DFT results

Compound; Method; Remark; Result
In0.1875Al0.8125N/GaN heterostructure, pseudomorphic on GaN(0001); HSE06 + spin-orbit coupling; -; "electron barrier from the first layer into the second -0.311 eV; calculated first layer's gap 3.668 eV; calculated second layer's gap 3.223 eV"
PbHf0.5Ti0.5O3/Ba0.5Sr0.5HfO3 heterostructure, pseudomorphic on Ba0.5Sr0.5HfO3(001); a dielectric-dependent hybrid + spin-orbit coupling; this method failed a lab check: barrier for electrons; electron barrier from the first layer into the second 1.614 eV
GaAs0.625Sb0.375/In0.5625Ga0.4375As heterostructure, pseudomorphic on InP(001); HSE06 + spin-orbit coupling; -; "electron barrier from the first layer into the second -0.377 eV; hole barrier from the first layer into the second 0.341 eV; calculated first layer's gap 0.637 eV; calculated second layer's gap 0.601 eV"
Si0.09375Ge0.90625/Si0.6875Ge0.21875Sn0.09375 heterostructure, pseudomorphic on Ge(001); HSE06 + spin-orbit coupling; -; "electron barrier from the first layer into the second -0.370 eV; hole barrier from the first layer into the second 0.292 eV; calculated first layer's gap 0.776 eV; calculated second layer's gap 0.699 eV"
Cd0.75Mg0.25Se/CdS0.3125Se0.6875 heterostructure, pseudomorphic on ZnTe(001); HSE06 + spin-orbit coupling; -; "electron barrier from the first layer into the second -0.254 eV; hole barrier from the first layer into the second -0.067 eV; calculated first layer's gap 1.843 eV; calculated second layer's gap 1.523 eV"
K0.5Ag0.5Ta0.75Nb0.25O3/LaSc0.75In0.25O3 on LaSc0.75In0.25O3(001); a dielectric-dependent hybrid + spin-orbit coupling; this method failed a lab check: barrier for electrons; electron barrier from the first layer into the second 2.902 eV
Zn0.25Cd0.75Se/Zn0.8125Mg0.1875S0.25Te0.75 on InP(001); HSE06 + spin-orbit coupling; -; "electron barrier from the first layer into the second 0.980 eV; hole barrier from the first layer into the second -0.579 eV; calculated first layer's gap 1.506 eV; calculated second layer's gap 1.907 eV"
GaSb/In0.25Al0.75P0.4375Sb0.5625 heterostructure, pseudomorphic on GaSb(110); HSE06 + spin-orbit coupling; -; "electron barrier from the first layer into the second 0.197 eV; hole barrier from the first layer into the second 0.544 eV; calculated first layer's gap 0.593 eV; calculated second layer's gap 1.335 eV"
PbSnO3/Sr0.5Pb0.5SnO3 heterostructure, pseudomorphic on PbSnO3(001); a dielectric-dependent hybrid + spin-orbit coupling; this method failed a lab check: barrier for electrons; electron barrier from the first layer into the second 0.114 eV
β-Al1.25In0.25Ga0.5O3/β-Ga2O3 heterostructure, pseudomorphic on β-Al0.25Ga1.75O3(010); a dielectric-dependent hybrid + spin-orbit coupling; -; "electron barrier from the first layer into the second -0.746 eV; calculated first layer's gap 5.965 eV; calculated second layer's gap 5.107 eV"
In0.625Ga0.375As/InAs0.5625P0.4375 on InP(001); HSE06 + spin-orbit coupling; -; "electron barrier from the first layer into the second 0.112 eV; hole barrier from the first layer into the second 0.119 eV; calculated first layer's gap 0.536 eV; calculated second layer's gap 0.767 eV"
Si0.03125Ge0.96875/Al0.1875Ga0.8125As0.5P0.375Sb0.125 on GaAs(110); HSE06 + spin-orbit coupling; this method failed a lab check: barrier for electrons; electron barrier from the first layer into the second 0.291 eV
In0.1875Al0.8125Sb/InAs heterostructure, pseudomorphic on InAs(001); HSE06 + spin-orbit coupling; -; "electron barrier from the first layer into the second -1.347 eV; hole barrier from the first layer into the second 0.376 eV; calculated first layer's gap 1.271 eV; calculated second layer's gap 0.300 eV"
Hg0.6875Zn0.3125S0.6875Te0.3125/ZnTe heterostructure, pseudomorphic on ZnTe(001); HSE06 + spin-orbit coupling; -; "electron barrier from the first layer into the second 1.675 eV; hole barrier from the first layer into the second -0.092 eV; calculated first layer's gap 0.406 eV; calculated second layer's gap 1.989 eV"
K0.5Ag0.5NbO3/CaHfO3 heterostructure, pseudomorphic on SrTiO3(001); a dielectric-dependent hybrid + spin-orbit coupling; this method failed a lab check: barrier for electrons; electron barrier from the first layer into the second 3.371 eV
In0.5Ga0.5As0.25P0.75/In0.75Ga0.25P heterostructure, pseudomorphic on GaP0.5625Sb0.4375(001); HSE06 + spin-orbit coupling; -; "electron barrier from the first layer into the second -0.079 eV; hole barrier from the first layer into the second 0.102 eV; calculated first layer's gap 1.563 eV; calculated second layer's gap 1.585 eV"
Hg0.5625Zn0.4375Se/Hg0.6875Mg0.3125S on InP(001); HSE06 + spin-orbit coupling; -; "electron barrier from the first layer into the second 0.119 eV; hole barrier from the first layer into the second 0.491 eV; calculated first layer's gap 0.690 eV; calculated second layer's gap 1.300 eV"
Si0.03125Ge0.96875/Si0.5Ge0.5 heterostructure, pseudomorphic on Si0.5Ge0.5(001); HSE06 + spin-orbit coupling; -; "electron barrier from the first layer into the second -0.243 eV; hole barrier from the first layer into the second 0.493 eV; calculated first layer's gap 0.719 eV; calculated second layer's gap 0.968 eV"
In0.875Al0.125As0.0625P0.9375/In0.5Al0.5As0.4375P0.5625 heterostructure, pseudomorphic on InP(001); HSE06 + spin-orbit coupling; -; "electron barrier from the first layer into the second 0.328 eV; hole barrier from the first layer into the second -0.039 eV; calculated first layer's gap 1.514 eV; calculated second layer's gap 1.802 eV"
β-Al0.5Ga1.5O3/β-AlIn0.5Ga0.5O3 heterostructure, pseudomorphic on β-Al0.5Ga1.5O3(001); a dielectric-dependent hybrid + spin-orbit coupling; -; "electron barrier from the first layer into the second -0.280 eV; calculated first layer's gap 5.547 eV; calculated second layer's gap 5.142 eV"
GaAs0.3125Sb0.6875/GaAs0.625Sb0.375 heterostructure, pseudomorphic on InP(110); HSE06 + spin-orbit coupling; -; "electron barrier from the first layer into the second -0.333 eV; hole barrier from the first layer into the second 0.229 eV; calculated first layer's gap 0.693 eV; calculated second layer's gap 0.589 eV"
AlAs0.625P0.375/In0.625Ga0.375P heterostructure, pseudomorphic on GaAs(110); HSE06 + spin-orbit coupling; -; "electron barrier from the first layer into the second 0.059 eV; hole barrier from the first layer into the second -0.285 eV; calculated first layer's gap 1.986 eV; calculated second layer's gap 1.761 eV"
GaAs/In0.5625Al0.4375P heterostructure, pseudomorphic on GaAs(001); HSE06 + spin-orbit coupling; -; "electron barrier from the first layer into the second 0.217 eV; hole barrier from the first layer into the second 0.682 eV; calculated first layer's gap 1.304 eV; calculated second layer's gap 2.203 eV"
β-Al0.25Ga1.75O3/β-Al0.75Ga1.25O3 on β-Ga2O3(001); a dielectric-dependent hybrid + spin-orbit coupling; -; "electron barrier from the first layer into the second 0.438 eV; calculated first layer's gap 5.231 eV; calculated second layer's gap 5.714 eV"